{"compound": "amorphous Al₂O₃ with a surface OH density of 7.2 nm⁻²", "system": "surface O atom (bonded to H and 2 Al, and to Hf of the adsorbate; donating an H bond to O; 1.4 Å below the adsorbate-free surface's top heavy atom) beside intact adsorbed Hf(OEt)4, coverage 0.45 per nm²", "method": "r²SCAN ΔSCF on r²SCAN+rVV10 geometries", "remark": "its lab check passed, but had no case like this; one small patch, and a learned potential made the glass; the surface is metastable, as it has a lower form; a bond of the surface opens", "EB(O 1s) (adsorbate-free surface E_vac = 0, calibrated to one experimental line) [eV]": 537.06, "binding energy offset of the oxygen 1s photoemission peak from the substrate's own peak [eV]": 1.03, "initial-state O 1s chemical shift referenced to the substrate signal [eV]": 0.65, "final-state contribution to the O 1s core-level shift relative to the substrate peak [eV]": 0.38}
{"compound": "hydroxylated monoclinic HfO2(-111), with 2.3 terminal OH, 2.3 bridging OH and 2.3 H2O per nm²", "system": "O atom (bonded to 2 H, and to Hf of the surface; donating an H bond to O) of intact adsorbed H2O, coverage 0.76 per nm²", "method": "PBEsol ΔSCF on r²SCAN+rVV10 geometries", "remark": "its lab check passed, but had no case like this", "EB(O 1s) (adsorbate-free surface E_vac = 0, calibrated to one experimental line) [eV]": 538.03, "binding energy offset of the oxygen 1s photoemission peak from the substrate's own peak [eV]": 3.14}
{"compound": "α-cristobalite SiO₂(101) surface with 4.9 OCH₃ groups per nm²", "system": "surface O atom (bonded to C and Si, and to Hf of the adsorbate; 0.8 Å below the adsorbate-free surface's top heavy atom) beside intact adsorbed HfCl4, coverage 0.61 per nm²", "method": "PBEsol ΔSCF on r²SCAN+rVV10 geometries", "remark": "its lab check passed, but had no case like this", "EB(O 1s) (adsorbate-free surface E_vac = 0, calibrated to one experimental line) [eV]": 538.11, "binding energy offset of the oxygen 1s photoemission peak from the substrate's own peak [eV]": 1.24}